First-principles data

With HSE06 on r2SCAN geometries, we obtain for an O atom (bonded to 1 In, 1 Ga and 1 Zn; 2.64 Å from the defect) at an O vacancy (charge +2; the missing O was bonded to 2 In, 1 Ga and 1 Zn; nearest metals Ga at 2.0 Å, Zn at 2.0 Å, In at 2.2 Å, In at 2.7 Å and In at 2.8 Å) in amorphous InGaZnO4 of low density (5.53 g/cm³) (remark: such values missed their lab check; a learned potential made the glass) a quadrupole coupling C_Q of ¹⁷O of 5.97 MHz.

With LAK on r2SCAN geometries, we obtain for an O atom (bonded to 2 In and 1 Ga; 1.81 Å from the defect) at interstitial H (charge +1; as a hydroxyl; nearest metals Zn at 2.3 Å, Zn at 2.6 Å, Zn at 2.6 Å, In at 2.7 Å and In at 2.8 Å) in amorphous In-Ga-Zn-O (In:Ga:Zn = 1:1:2) (remark: such values missed their lab check; a learned potential made the glass) a quadrupole coupling C_Q of ¹⁷O of 4.26 MHz.

With HSE06 on r2SCAN geometries, we obtain for an O atom (bonded to 1 Ga and 3 Zn at 1.88 to 2.25 Å) in amorphous In-Ga-Zn-O (In:Ga:Zn = 1:3:6) (pristine structure from quench run 2) (remark: such values missed their lab check; a learned potential made the glass; the sign means little, as η is near 1) a quadrupole coupling C_Q of ¹⁷O of 3.01 MHz.

Calculations on an O atom (bonded to 1 Ga and 3 Zn at 1.87 to 2.14 Å) in amorphous Ga-Zn oxide (Ga:Zn = 1:2) (defect-free, quenched sample 1) with r²SCAN (remark: such values missed their lab check; a learned potential made the glass) yield a quadrupole coupling C_Q of ¹⁷O of 3.29 MHz and a field-gradient asymmetry η of 0.36.

With r²SCAN, we obtain for an O atom (bonded to 1 In, 1 Ga and 2 Zn; 2.44 Å from the defect) at interstitial H (charge -1; as H on metal; nearest metals Ga at 1.7 Å, Ga at 1.8 Å, In at 2.7 Å, Zn at 3.0 Å and Ga at 3.3 Å) in amorphous In-Ga-Zn-O (In:Ga:Zn = 2:1:2) (remark: such values missed their lab check; a learned potential made the glass; usually not the lowest form at this charge) a quadrupole coupling C_Q of ¹⁷O of -2.43 MHz and a field-gradient asymmetry η of 0.67.

Calculations on an O atom (bonded to 4 Zn at 1.90 to 2.08 Å) in amorphous Ga-Zn oxide (Ga:Zn = 1:1) (defect-free, quenched sample 1) with r2SCAN with semicore states (remark: such values missed their lab check; a learned potential made the glass) yield a quadrupole coupling C_Q of ¹⁷O of 1.70 MHz.

Calculations on an O atom (neighbours Zn at 1.96 Å (which has 4 O), Ga at 1.99 Å (3 O), Zn at 2.00 Å (4 O), Zn at 2.09 Å (4 O); 3.05 Å from the defect) at an O vacancy (charge 0; the missing O was bonded to 1 In, 1 Ga and 1 Zn; nearest metals Ga at 1.5 Å, Zn at 1.7 Å, In at 2.4 Å, Zn at 3.2 Å and In at 3.7 Å) in amorphous In-Ga-Zn-O (In:Ga:Zn = 5:1:6) with LAK on r2SCAN geometries (remark: such values missed their lab check; a learned potential made the glass) yield a quadrupole coupling C_Q of ¹⁷O of -2.10 MHz and a field-gradient asymmetry η of 0.64.

With HSE06 on r2SCAN geometries, we obtain for an O atom (bonded to 1 In and 2 Ga; 2.54 Å from the defect) at an O vacancy holding one H (charge -1; as H on metal; the missing O was bonded to 1 In and 2 Ga; nearest metals Ga at 1.5 Å, Ga at 1.7 Å, In at 2.7 Å, Zn at 3.1 Å and In at 3.5 Å) in amorphous In-Ga-Zn-O (In:Ga:Zn = 1:3:2) (remark: such values missed their lab check; a learned potential made the glass; metals trap two of the electrons, and in HSE06 such forms are almost never as stable as charge +1) a quadrupole coupling C_Q of ¹⁷O of 5.19 MHz.